Computed values

r2SCAN+U run on Sr2NiPaO6 in C2/m finished: electron density of states mass = 1.4 m_e, effective density of conduction states at 300 K = 4.3e+19 per cm³, distance to the next conduction band of its spin = 2.63 eV, distance to the conduction bottom of the other spin = 1.93 eV, hole mass = 1.1 m_e, hole density of states mass = 1.0 m_e
DFT-r2SCAN run on monoclinic Ag5Cl2F3 in C2/m finished: nearest neighbours (Ag–F) = 2.39 Å, nearest neighbours (Ag–Cl) = 2.67 Å
DFT-r2SCAN run on hexagonal ReTc2N in P-6m2 finished: volume = 12.0 Å³/atom
r2SCAN shifted to the HSE06 gap run on rhombohedral Tm6SeO12 in R-3 finished: refractive index at long wavelengths = 1.93, electronic permittivity = 3.73, refractive index at 589 nm = 1.96, birefringence at long wavelengths = 0.011, birefringence at 589 nm = 0.008, Abbe number = 42